Computed values

Within PBEsol, the (111) surface of Cs2SnI6 (Fm-3m) (13.3 Å film) is found to have a surface energy of 0.06 J/m2. Within r2SCAN, Al2InGaSe4 (I222) is found to have a mean distance from Al to its 4 nearest neighbours of 2.815 Å. Within PBEsol, TiNiSi2(100) (Pmmn) (7.7 Å thin film) is found to have a density of states within about 0.2 eV of the Fermi level of 0.549 states/eV per atom. RhCo(11-20) (P-6m2) (4.0 Å thin film) was studied in PBE, where its mean distance to the nearest neighbour equals 2.413 Å, its distance between the film's outermost nuclei equals 2.614 Å and its shortest distance between two atoms equals 2.251 Å.